oxygen vacancy after NH addition in the near-interface region of an all-amorphous SiO$_{2}$-on-InGaZnO$_{4}$ stack (model #2), 3.2 Å into the amorphous InGaZnO4 from interface 1; DFT-HSE06 (remark: one site in one model; the passivant doesn't stay bonded at the defect; includes a wider rearrangement of the stack; this method missed its lab check); trap energy E$_{T}$ − E$_{V}$ for the +2/0 transition, with respect to the a-InGaZnO$_{4}$ valence band: 1.06 eV
near-interfacial V_O in an amorphous Al$_{2}$O$_{3}$/InGaZnO$_{4}$ bilayer, both layers amorphous, 5.1 Å into the amorphous InGaZnO4 from interface 2, at a site bonded to 2 In + 2 Zn; TASK (remark: one site in one model; a metastable level in HSE06; not converged with the cell's size; the same calculation in HSE06 missed its lab check); trap energy E$_{T}$ − E$_{V}$ for the +1/0 transition, with respect to the a-InGaZnO$_{4}$ valence band: 1.15 eV